SnTiO4 in I4_1md, non-spin-polarized by r²SCAN+U+rVV10 → theoretical VBM–CBM gap 2.38 eV
Pb2Ca in I4_1/amd by r²SCAN+rVV10 → density 8.63 g/cm3, formation energy with respect to competing phases 32 meV/atom, cohesive energy (E_coh) 3.27 eV/atom, DOS(E_F) 0.41 per eV per atom
(0 0 1)-oriented NbHfN2 surface in P4/mmm by r²SCAN+rVV10 → surface energy per unit area 1.82 J m⁻²
(1 0 0)-oriented VS2Cl2 surface in P-1 by r²SCAN+D4 → surface energy per unit area 0.20 J m⁻²
strontium selenite in Pnma by DD-r²SCANH with spin-orbit coupling → difference between the lowest direct and fundamental band gaps (E_dir − E_g) in DD-r2SCANH 0.10 eV
orthorhombic distrontium silicide by G0W0 from r²SCAN, before the exciton → theoretical G₀W₀ quasiparticle gap (excitonic effects neglected) 0.93 eV
chrysoberyl (beryllium aluminate) by r2SCAN → density 3.71 g/cm3, formation energy with respect to competing phases -16 meV/atom, cohesive energy (E_coh) 6.42 eV/atom [experiment: density = 3.71 g/cm³ (chrysoberyl, single crystal, specific gravity)]
(0 0 1)-oriented Pt5RbGe2 surface in Immm by r2SCAN → surface energy per unit area 0.83 J m⁻²
Zr4CN in C2/m by r2SCAN → density 6.42 g/cm3, formation energy with respect to competing phases 51 meV/atom, cohesive energy (E_coh) 6.88 eV/atom, DOS(E_F) 0.59 per eV per atom
GaZnSbTe in Pmn2_1 by DD-RSH-CAM with spin-orbit coupling → theoretical VBM–CBM gap 1.42 eV
(0001)-oriented SnAlV4C2 surface in P-6m2 by the study of adsorption in BEEF-vdW (on RPBE's structures) → BEEF-vdW ensemble uncertainty in the H adsorption energy 0.10 eV, standard deviation σ_BEEF of the binding energy of adsorbed OH 0.40 eV, standard deviation of E_ads(H) − E_ads(OH) over the BEEF-vdW ensemble 0.33 eV
La5Sb3 in P63/mcm by r²SCAN+rVV10 → compression modulus 57 GPa
BeMgGe2As4 in I-4 by r2SCAN → density 4.48 g/cm3, formation energy with respect to competing phases 45 meV/atom, cohesive energy (E_coh) 3.35 eV/atom
(3 0 1)-oriented Ga2ZnZr2 surface in P4/mbm by r2SCAN → surface energy per unit area 1.70 J m⁻²
SnHfO3 in Pbam by HSE06 → atomic volume 14.1 Å³ per atom
SnIn4Se8 in I-4 by r²SCAN+rVV10 → rigidity modulus 15 GPa, Young's modulus 39 GPa